Relaxed structures from a DFT study of these cases:
- rutile TiO2 with 1 Er for Ti and 1 Ta for Ti in 16 formula units; lowest arrangement found, stress-free
- anatase TiO2 with 1 Er for Ti and 1 Ta for Ti in 16 formula units; lowest arrangement found, stress-free
- α-PbO2-type TiO2 with 1 Er for Ti and 1 Ta for Ti in 16 formula units; lowest arrangement found, stress-free

They can include metastable forms, forms that only their symmetry keeps from distorting, and reference structures, such as a clean host or a free molecule. Many lattices were held, and may come from another functional. Learned potentials proposed many of the starting structures, and made any amorphous part.

A crystal, started in the rutile structure (ErTaTi14O32), loosely relaxed in PBEsol with the lattice free:
{"group": "Fmm2", "cell": {"a": 13.059, "b": 13.128, "c": 11.964}, "sites": [["Er", "4a", 0, 0, 0], ["O", "8c", 0, 0.1487, 0.4975], ["O", "8c", 0, 0.1528, 0.2465], ["O", "8c", 0, 0.1529, 0.7469], ["O", "8c", 0, 0.1641, 0.9976], ["O", "8d", 0.0987, 0, 0.3752], ["O", "8d", 0.0992, 0, 0.6167], ["O", "8d", 0.102, 0, 0.1412], ["O", "8d", 0.1038, 0, 0.8573], ["O", "16e", 0.1523, 0.2473, 0.3727], ["O", "16e", 0.1524, 0.2484, 0.6221], ["O", "16e", 0.2449, 0.0976, 0.9978], ["O", "16e", 0.2492, 0.0991, 0.7477], ["Ta", "4a", 0, 0, 0.7416], ["Ti", "4a", 0, 0, 0.2518], ["Ti", "4a", 0, 0, 0.4933], ["Ti", "8b", 0.25, 0.25, 0.0068], ["Ti", "8b", 0.25, 0.25, 0.2569], ["Ti", "8c", 0, 0.2426, 0.3795], ["Ti", "8c", 0, 0.2489, 0.1277], ["Ti", "8d", 0.2467, 0, 0.1356], ["Ti", "8d", 0.2494, 0, 0.3839]]}

A crystal, started in the rutile structure (ErTaTi14O32), loosely relaxed in PBEsol with the lattice free:
{"group": "Cm", "cell": {"a": 11.941, "b": 13.001, "c": 8.896, "beta": 132.11}, "sites": [["Er", "2a", 0.0015, 0, 0.5006], ["O", "2a", 0.099, 0, 0.2023], ["O", "2a", 0.0996, 0.5, 0.1968], ["O", "2a", 0.1508, 0.5, 0.8025], ["O", "2a", 0.167, 0, 0.8287], ["O", "2a", 0.338, 0.5, 0.1747], ["O", "2a", 0.3549, 0, 0.2055], ["O", "2a", 0.4067, 0.5, 0.8104], ["O", "2a", 0.4067, 0, 0.8127], ["O", "4b", 0.0998, 0.2457, 0.6984], ["O", "4b", 0.1247, 0.4014, 0.5042], ["O", "4b", 0.1257, 0.3478, 0.9991], ["O", "4b", 0.13, 0.1536, 0.0075], ["O", "4b", 0.148, 0.1029, 0.5078], ["O", "4b", 0.1542, 0.25, 0.3071], ["O", "4b", 0.3526, 0.2497, 0.7021], ["O", "4b", 0.3602, 0.3975, 0.5051], ["O", "4b", 0.3739, 0.3475, 0.9965], ["O", "4b", 0.378, 0.153, 0.0061], ["O", "4b", 0.3807, 0.0985, 0.5029], ["O", "4b", 0.4066, 0.2567, 0.3112], ["Ta", "2a", 0.1301, 0, 0.0155], ["Ti", "2a", 0.0026, 0.5, 0.5032], ["Ti", "2a", 0.1254, 0.5, 0.0041], ["Ti", "2a", 0.2446, 0.5, 0.4989], ["Ti", "2a", 0.2605, 0, 0.509], ["Ti", "2a", 0.3618, 0.5, 0.9868], ["Ti", "2a", 0.3801, 0, 0.0038], ["Ti", "4b", 0.1201, 0.2478, 0.4872], ["Ti", "4b", 0.2422, 0.253, 0.9803], ["Ti", "4b", 0.3682, 0.2521, 0.4884], ["Ti", "4b", 0.4907, 0.2468, 0.9819]]}

A crystal, started in the rutile structure (ErTaTi14O32), relaxed in PBEsol with the lattice free:
{"group": "Cm", "cell": {"a": 11.938, "b": 13.141, "c": 8.839, "beta": 132.43}, "sites": [["Er", "2a", 0.3686, 0.5, 0.9834], ["O", "2a", 0.0992, 0.5, 0.1989], ["O", "2a", 0.1159, 0, 0.1992], ["O", "2a", 0.1258, 0.5, 0.7902], ["O", "2a", 0.1574, 0, 0.8021], ["O", "2a", 0.3396, 0.5, 0.2027], ["O", "2a", 0.3535, 0, 0.1971], ["O", "2a", 0.4017, 0, 0.8034], ["O", "2a", 0.417, 0.5, 0.7883], ["O", "4b", 0.0992, 0.2483, 0.6945], ["O", "4b", 0.1213, 0.0985, 0.4912], ["O", "4b", 0.1275, 0.1524, 0.0005], ["O", "4b", 0.1299, 0.3473, 0.0021], ["O", "4b", 0.133, 0.4038, 0.5127], ["O", "4b", 0.1545, 0.2528, 0.3064], ["O", "4b", 0.3496, 0.248, 0.6944], ["O", "4b", 0.3752, 0.0993, 0.4967], ["O", "4b", 0.3761, 0.4014, 0.4972], ["O", "4b", 0.3768, 0.336, 0.0002], ["O", "4b", 0.378, 0.1484, 0.9999], ["O", "4b", 0.4061, 0.2472, 0.3064], ["Ta", "2a", 0.2486, 0, 0.4973], ["Ti", "2a", 0.0041, 0.5, 0.5055], ["Ti", "2a", 0.1251, 0.5, 0.0067], ["Ti", "2a", 0.1301, 0, 0.9944], ["Ti", "2a", 0.2486, 0.5, 0.5004], ["Ti", "2a", 0.3753, 0, 0.0038], ["Ti", "2a", 0.4886, 0.5, 0.492], ["Ti", "4b", 0.1184, 0.2507, 0.5005], ["Ti", "4b", 0.2445, 0.2478, 0.0004], ["Ti", "4b", 0.3686, 0.2518, 0.4998], ["Ti", "4b", 0.4951, 0.2453, 0.0006]]}

A crystal, started in the rutile structure (ErTaTi14O32), relaxed in r2SCAN+rVV10 with the lattice free:
{"group": "Cm", "cell": {"a": 11.968, "b": 13.113, "c": 8.841, "beta": 132.56}, "sites": [["Er", "2a", 0.3677, 0.5, 0.9827], ["O", "2a", 0.0982, 0.5, 0.1985], ["O", "2a", 0.115, 0, 0.1993], ["O", "2a", 0.125, 0.5, 0.7896], ["O", "2a", 0.1562, 0, 0.802], ["O", "2a", 0.3393, 0.5, 0.203], ["O", "2a", 0.3529, 0, 0.1976], ["O", "2a", 0.4007, 0, 0.8034], ["O", "2a", 0.4161, 0.5, 0.7882], ["O", "4b", 0.0982, 0.248, 0.6942], ["O", "4b", 0.1208, 0.0983, 0.4912], ["O", "4b", 0.1263, 0.1526, 0.0008], ["O", "4b", 0.1291, 0.3472, 0.0022], ["O", "4b", 0.1327, 0.4037, 0.5132], ["O", "4b", 0.1539, 0.2529, 0.3069], ["O", "4b", 0.3487, 0.248, 0.6942], ["O", "4b", 0.3745, 0.0996, 0.4969], ["O", "4b", 0.3752, 0.4015, 0.4967], ["O", "4b", 0.3763, 0.3358, 0.0002], ["O", "4b", 0.377, 0.1485, 0.9999], ["O", "4b", 0.4056, 0.2471, 0.3067], ["Ta", "2a", 0.2494, 0, 0.4967], ["Ti", "2a", 0.0046, 0.5, 0.5036], ["Ti", "2a", 0.1247, 0.5, 0.0055], ["Ti", "2a", 0.1294, 0, 0.9939], ["Ti", "2a", 0.2506, 0.5, 0.5001], ["Ti", "2a", 0.3757, 0, 0.0038], ["Ti", "2a", 0.4904, 0.5, 0.4921], ["Ti", "4b", 0.1208, 0.251, 0.5002], ["Ti", "4b", 0.2471, 0.2473, 0.0008], ["Ti", "4b", 0.3717, 0.2518, 0.5009], ["Ti", "4b", 0.4977, 0.2459, 0.0012]]}

A crystal, started in the rutile structure (ErTaTi14O32), relaxed in LDA with the lattice free:
{"group": "Cm", "cell": {"a": 11.84, "b": 13.012, "c": 8.762, "beta": 132.46}, "sites": [["Er", "2a", 0.3621, 0.5, 0.9729], ["O", "2a", 0.097, 0.5, 0.1989], ["O", "2a", 0.111, 0, 0.1965], ["O", "2a", 0.1206, 0.5, 0.7877], ["O", "2a", 0.1549, 0, 0.8008], ["O", "2a", 0.3397, 0.5, 0.2009], ["O", "2a", 0.3526, 0, 0.1982], ["O", "2a", 0.3996, 0, 0.8032], ["O", "2a", 0.4169, 0.5, 0.786], ["O", "4b", 0.0978, 0.248, 0.6955], ["O", "4b", 0.1204, 0.0987, 0.4926], ["O", "4b", 0.1258, 0.1526, 0.0025], ["O", "4b", 0.1292, 0.3473, 0.0041], ["O", "4b", 0.1337, 0.4037, 0.516], ["O", "4b", 0.1532, 0.253, 0.3079], ["O", "4b", 0.3489, 0.248, 0.6952], ["O", "4b", 0.3733, 0.0999, 0.4951], ["O", "4b", 0.3739, 0.4013, 0.4947], ["O", "4b", 0.3762, 0.1487, 0.0002], ["O", "4b", 0.3762, 0.3362, 0.0012], ["O", "4b", 0.4059, 0.2468, 0.3077], ["Ta", "2a", 0.2481, 0, 0.4945], ["Ti", "2a", 0.0031, 0.5, 0.5004], ["Ti", "2a", 0.1245, 0.5, 0.0058], ["Ti", "2a", 0.1294, 0, 0.9946], ["Ti", "2a", 0.2497, 0.5, 0.4976], ["Ti", "2a", 0.374, 0, 0.0005], ["Ti", "2a", 0.49, 0.5, 0.4902], ["Ti", "4b", 0.0014, 0.2534, 0.0026], ["Ti", "4b", 0.1249, 0.2509, 0.5024], ["Ti", "4b", 0.251, 0.2468, 0.0026], ["Ti", "4b", 0.375, 0.252, 0.5014]]}

A crystal, started in the columbite structure (ErTaTi14O32), loosely relaxed in PBEsol with the lattice free:
{"group": "C2", "cell": {"a": 9.2, "b": 11.058, "c": 9.847, "beta": 90.64}, "sites": [["Er", "2b", 0, 0.5946, 0.5], ["O", "4c", 0.1114, 0.4377, 0.9207], ["O", "4c", 0.1121, 0.0555, 0.1645], ["O", "4c", 0.1129, 0.0535, 0.6681], ["O", "4c", 0.1132, 0.9373, 0.9136], ["O", "4c", 0.114, 0.9389, 0.4158], ["O", "4c", 0.1155, 0.559, 0.164], ["O", "4c", 0.1188, 0.4333, 0.4096], ["O", "4c", 0.1223, 0.5497, 0.684], ["O", "4c", 0.1253, 0.3076, 0.6657], ["O", "4c", 0.1283, 0.8006, 0.6588], ["O", "4c", 0.1328, 0.1905, 0.9195], ["O", "4c", 0.1349, 0.6884, 0.9165], ["O", "4c", 0.1383, 0.1868, 0.4138], ["O", "4c", 0.1392, 0.8083, 0.1622], ["O", "4c", 0.1394, 0.3076, 0.1649], ["O", "4c", 0.1573, 0.6996, 0.4008], ["Ta", "2b", 0, 0.084, 0.5], ["Ti", "2a", 0, 0.0853, 0], ["Ti", "2a", 0, 0.5858, 0], ["Ti", "4c", 0.0009, 0.9035, 0.7541], ["Ti", "4c", 0.0019, 0.4092, 0.2488], ["Ti", "4c", 0.2454, 0.3371, 0.0019], ["Ti", "4c", 0.2477, 0.3344, 0.5039], ["Ti", "4c", 0.2479, 0.6578, 0.757], ["Ti", "4c", 0.248, 0.1618, 0.7568]]}

A crystal, started in the columbite structure (ErTaTi14O32), loosely relaxed in PBEsol with the lattice free:
{"group": "C2", "cell": {"a": 9.196, "b": 11.057, "c": 9.851, "beta": 90.67}, "sites": [["Er", "2a", 0, 0.0972, 0], ["O", "4c", 0.1106, 0.5558, 0.1668], ["O", "4c", 0.1112, 0.9403, 0.4207], ["O", "4c", 0.1117, 0.5577, 0.6648], ["O", "4c", 0.1137, 0.4394, 0.4129], ["O", "4c", 0.1144, 0.4404, 0.9154], ["O", "4c", 0.118, 0.9352, 0.911], ["O", "4c", 0.1183, 0.0607, 0.6651], ["O", "4c", 0.1223, 0.0518, 0.1845], ["O", "4c", 0.1266, 0.8083, 0.1682], ["O", "4c", 0.1299, 0.3023, 0.1573], ["O", "4c", 0.133, 0.6922, 0.4199], ["O", "4c", 0.1357, 0.6864, 0.9161], ["O", "4c", 0.1374, 0.1924, 0.414], ["O", "4c", 0.1376, 0.3113, 0.6603], ["O", "4c", 0.1384, 0.8097, 0.6657], ["O", "4c", 0.1565, 0.202, 0.9], ["Ta", "2b", 0, 0.0888, 0.5], ["Ti", "2a", 0, 0.5847, 0], ["Ti", "2b", 0, 0.5868, 0.5], ["Ti", "4c", 0.0012, 0.4068, 0.7496], ["Ti", "4c", 0.0039, 0.9103, 0.7527], ["Ti", "4c", 0.2379, 0.6637, 0.2518], ["Ti", "4c", 0.2442, 0.6597, 0.753], ["Ti", "4c", 0.2481, 0.839, 0.5024], ["Ti", "4c", 0.2491, 0.336, 0.9958]]}

A crystal, started in the columbite structure (1 Er, 32 O, 1 Ta and 14 Ti atoms), loosely relaxed in PBEsol with the lattice free:
48
Lattice="4.5939 5.5257 0.0308 4.6032 -5.5333 0.0172 -0.0518 -0.0122 -9.8457" pbc="T T T"
O 3.087 -3.28 -9.534
O 8.068 -0.687 -9.439
O 3.502 -0.622 -9.395
O 3.295 2.097 -9.395
Ti 2.188 -1.758 -8.705
Er 4.605 -4.419 -8.619
Ti 4.506 0.965 -8.587
Ti 6.893 -1.77 -8.47
O 1.061 -0.677 -7.696
O 5.628 -0.62 -7.711
O 5.784 2.116 -7.725
O 6.012 -3.263 -7.569
O 3.363 -2.142 -7.011
O 3.549 0.657 -6.921
O 3.407 3.476 -6.901
O 8.072 0.605 -6.775
Ti 4.57 -0.984 -6.113
Ti 2.338 1.824 -6.065
Ta 6.842 1.851 -6.076
Ti 4.599 4.605 -6.07
O 1.041 0.721 -5.27
O 5.842 -2.041 -5.233
O 5.599 0.665 -5.24
O 5.86 3.467 -5.243
O 3.348 -3.371 -4.473
O 3.53 -0.624 -4.496
O 8.139 -0.62 -4.418
O 3.355 2.167 -4.431
Ti 4.627 -4.513 -3.628
Ti 2.3 -1.717 -3.599
Ti 6.889 -1.734 -3.638
Ti 4.545 1.005 -3.589
O 1.012 -0.609 -2.889
O 5.838 -3.379 -2.806
O 5.629 -0.627 -2.77
O 5.813 2.164 -2.837
O 3.327 -2.042 -2.033
O 3.553 0.682 -2.021
O 8.13 0.712 -1.997
O 3.303 3.468 -2.025
Ti 4.634 -0.989 -1.157
Ti 2.306 1.834 -1.205
Ti 6.83 1.813 -1.203
Ti 4.528 4.601 -1.21
O 1.156 0.602 -0.563
O 5.615 0.646 -0.356
O 5.751 3.465 -0.382
O 5.787 -2.164 -0.25

A crystal, started in the columbite structure (1 Er, 32 O, 1 Ta and 14 Ti atoms), loosely relaxed in PBEsol with the lattice free:
48
Lattice="4.6029 5.5334 -0.0185 4.5919 -5.5242 -0.0228 0.0446 -0.0039 -9.8525" pbc="T T T"
O 8.126 -0.588 -9.569
O 3.493 -0.672 -9.449
O 3.354 2.134 -9.45
O 3.452 -3.352 -9.298
Ti 4.683 -4.54 -8.683
Ti 6.883 -1.735 -8.733
Ti 2.354 -1.838 -8.624
Ti 4.578 0.975 -8.577
O 5.878 -3.421 -7.808
O 1.064 -0.663 -7.805
O 5.652 -0.692 -7.781
O 5.857 2.082 -7.778
O 3.356 -2.112 -6.953
O 3.542 0.63 -6.96
O 8.182 0.642 -7.026
O 3.351 3.399 -7.05
Ti 4.61 -1.003 -6.165
Ti 2.32 1.797 -6.173
Ti 6.931 1.762 -6.178
Ta 4.616 4.544 -6.189
O 1.09 0.621 -5.362
O 5.678 0.649 -5.356
O 5.913 3.406 -5.394
O 5.875 -2.109 -5.32
O 3.388 -3.457 -4.552
O 8.162 -0.675 -4.578
O 3.36 2.116 -4.575
O 3.599 -0.673 -4.544
Ti 4.607 0.992 -3.755
Ti 4.673 -4.539 -3.715
Ti 2.373 -1.805 -3.697
Ti 6.867 -1.773 -3.676
O 5.783 2.184 -3.072
O 5.897 -3.378 -2.9
O 1.148 -0.674 -2.899
O 5.716 -0.581 -2.804
O 8.357 0.54 -2.231
O 3.395 -2.068 -2.127
O 3.568 0.685 -2.081
O 3.368 3.41 -2.072
Er 6.878 1.679 -1.266
Ti 4.646 4.553 -1.307
Ti 4.552 -0.934 -1.198
Ti 2.344 1.793 -1.232
O 5.824 -2.113 -0.44
O 1.058 0.683 -0.411
O 5.814 3.468 -0.361
O 5.45 0.523 -0.255

A crystal, started in the columbite structure (1 Er, 32 O, 1 Ta and 14 Ti atoms), loosely relaxed in PBEsol with the lattice free:
48
Lattice="4.6078 5.5377 0.025 4.5892 -5.5223 0.0376 -0.0677 0.0113 -9.8437" pbc="T T T"
O 3.259 -3.415 -9.444
O 3.454 -0.648 -9.424
O 8.099 -0.592 -9.414
O 3.245 2.143 -9.433
Ti 4.517 -4.489 -8.55
Ti 2.127 -1.747 -8.639
Ti 6.888 -1.725 -8.583
Ti 4.521 1.023 -8.617
O 5.682 -0.52 -7.963
O 0.949 -0.582 -7.786
O 5.696 2.153 -7.774
O 5.703 -3.29 -7.653
O 3.077 -2.198 -7.112
O 3.462 0.748 -7.025
O 3.291 3.501 -6.969
O 8.084 0.697 -6.926
Er 4.575 -1.062 -6.193
Ti 6.844 1.871 -6.177
Ti 2.239 1.834 -6.143
Ti 4.549 4.59 -6.102
O 1.014 0.674 -5.324
O 5.805 3.482 -5.266
O 5.657 0.715 -5.244
O 5.982 -2.204 -5.125
O 3.354 -3.332 -4.576
O 8.134 -0.592 -4.45
O 3.387 2.139 -4.499
O 3.456 -0.567 -4.359
Ti 4.572 -4.472 -3.675
Ti 2.258 -1.763 -3.655
Ti 6.919 -1.765 -3.61
Ta 4.593 0.978 -3.616
O 1.022 -0.621 -2.853
O 5.84 -3.42 -2.782
O 5.628 -0.645 -2.805
O 5.88 2.151 -2.809
O 3.341 -2.083 -2.039
O 3.527 0.675 -1.975
O 8.143 0.696 -2.036
O 3.379 3.421 -2.029
Ti 2.243 1.826 -1.173
Ti 4.589 4.587 -1.232
Ti 4.556 -0.996 -1.141
Ti 6.913 1.801 -1.148
O 5.844 -2.095 -0.365
O 1.036 0.68 -0.359
O 5.619 0.693 -0.433
O 5.825 3.432 -0.408

A crystal, started in the columbite structure (1 Er, 32 O, 1 Ta and 14 Ti atoms), relaxed in PBEsol with the lattice free:
48
Lattice="4.5993 5.5296 0.0304 4.5903 -5.5222 0.0333 -0.0688 0.0026 -9.8495" pbc="T T T"
O 3.232 2.089 -9.488
O 3.241 -3.428 -9.431
O 8.045 -0.682 -9.41
O 3.5 -0.629 -9.437
Ti 4.512 -4.556 -8.616
Ti 2.268 -1.778 -8.615
Ti 6.756 -1.791 -8.623
Ta 4.522 1.022 -8.556
O 1.075 -0.581 -7.972
O 5.688 -3.428 -7.764
O 5.547 -0.614 -7.762
O 5.74 2.202 -7.652
O 3.122 3.267 -7.154
O 3.3 -2.074 -6.958
O 8.05 0.705 -6.994
O 3.464 0.632 -6.944
Ti 2.173 1.838 -6.162
Ti 4.527 -0.987 -6.071
Er 4.555 4.438 -6.147
Ti 6.928 1.795 -6
O 5.818 -2.086 -5.288
O 5.614 0.649 -5.289
O 1.045 0.691 -5.259
O 6.006 3.296 -5.133
O 3.369 2.18 -4.583
O 3.407 -3.439 -4.468
O 3.543 -0.632 -4.477
O 8.033 -0.578 -4.305
Ti 4.583 1.027 -3.681
Ti 4.588 -4.594 -3.624
Ti 2.305 -1.797 -3.63
Ti 6.882 -1.787 -3.621
O 5.839 -3.43 -2.829
O 1.036 -0.685 -2.836
O 5.609 -0.646 -2.822
O 5.847 2.08 -2.786
O 3.54 0.654 -2.068
O 3.352 -2.14 -2
O 8.144 0.655 -1.954
O 3.332 3.409 -2.046
Ti 2.242 1.759 -1.278
Ti 4.598 -0.978 -1.249
Ti 6.927 1.798 -1.187
Ti 4.584 4.512 -1.179
O 1.019 0.65 -0.455
O 5.798 -2.128 -0.405
O 5.649 0.649 -0.336
O 5.833 3.404 -0.344

A crystal, started in the columbite structure (1 Er, 32 O, 1 Ta and 14 Ti atoms), loosely relaxed in r2SCAN+rVV10 with the lattice free:
48
Lattice="4.5965 5.5279 0.031 4.5899 -5.5225 0.0326 -0.0686 0.0014 -9.8607" pbc="T T T"
O 3.233 2.088 -9.502
O 3.244 -3.426 -9.442
O 8.04 -0.683 -9.423
O 3.496 -0.626 -9.449
Ti 4.509 -4.56 -8.624
Ti 2.267 -1.776 -8.625
Ti 6.75 -1.793 -8.634
Ta 4.518 1.025 -8.566
O 1.078 -0.581 -7.973
O 5.68 -3.426 -7.773
O 5.548 -0.61 -7.77
O 5.732 2.204 -7.658
O 3.122 3.259 -7.17
O 3.301 -2.08 -6.965
O 3.461 0.629 -6.957
O 8.042 0.694 -7.003
Ti 2.169 1.833 -6.169
Er 4.551 4.42 -6.151
Ti 4.527 -0.986 -6.079
Ti 6.931 1.792 -6.009
O 5.815 -2.09 -5.296
O 5.616 0.646 -5.293
O 1.05 0.683 -5.264
O 6.001 3.289 -5.13
O 3.374 2.188 -4.594
O 3.415 -3.433 -4.477
O 3.541 -0.627 -4.484
O 8.026 -0.576 -4.314
Ti 4.582 1.029 -3.688
Ti 4.588 -4.595 -3.631
Ti 2.306 -1.796 -3.634
Ti 6.879 -1.784 -3.624
O 5.836 -3.427 -2.832
O 1.039 -0.681 -2.836
O 5.611 -0.642 -2.822
O 5.845 2.082 -2.786
O 3.535 0.65 -2.074
O 3.333 3.403 -2.051
O 3.354 -2.143 -2.004
O 8.138 0.649 -1.959
Ti 2.24 1.756 -1.28
Ti 4.596 -0.979 -1.249
Ti 6.926 1.793 -1.187
Ti 4.582 4.509 -1.18
O 1.022 0.645 -0.452
O 5.792 -2.133 -0.405
O 5.648 0.645 -0.332
O 5.826 3.397 -0.341

A crystal, started in the columbite structure (1 Er, 32 O, 1 Ta and 14 Ti atoms), loosely relaxed in LDA with the lattice free:
48
Lattice="4.566 5.4682 0.0353 4.5579 -5.4616 0.0382 -0.0793 0.0025 -9.7765" pbc="T T T"
O 3.205 -3.389 -9.351
O 3.465 -0.615 -9.358
O 3.188 2.071 -9.429
O 7.974 -0.67 -9.332
Ti 6.686 -1.775 -8.558
Ti 4.469 -4.518 -8.545
Ti 2.247 -1.766 -8.543
Ta 4.472 1.03 -8.483
O 1.055 -0.57 -7.909
O 5.634 -3.382 -7.7
O 5.498 -0.601 -7.697
O 5.696 2.187 -7.57
O 3.107 3.207 -7.122
O 3.27 -2.06 -6.899
O 3.428 0.611 -6.884
O 7.985 0.682 -6.931
Ti 2.145 1.816 -6.118
Er 4.513 4.367 -6.095
Ti 4.491 -0.97 -6.022
Ti 6.883 1.778 -5.944
O 5.778 -2.064 -5.249
O 5.568 0.638 -5.247
O 1.031 0.67 -5.221
O 5.958 3.257 -5.077
O 3.344 2.166 -4.559
O 3.385 -3.387 -4.427
O 3.516 -0.615 -4.435
O 7.97 -0.564 -4.268
Ti 4.549 1.017 -3.653
Ti 4.55 -4.556 -3.594
Ti 2.293 -1.78 -3.594
Ti 6.824 -1.775 -3.59
O 5.794 -3.386 -2.811
O 1.026 -0.673 -2.809
O 5.566 -0.63 -2.801
O 5.806 2.061 -2.754
O 3.325 -2.116 -1.973
O 3.515 0.645 -2.05
O 3.303 3.368 -2.034
O 8.085 0.642 -1.928
Ti 2.218 1.746 -1.274
Ti 4.562 -0.951 -1.233
Ti 6.875 1.783 -1.166
Ti 4.548 4.464 -1.165
O 1.006 0.637 -0.452
O 5.755 -2.108 -0.402
O 5.604 0.638 -0.324
O 5.787 3.358 -0.323
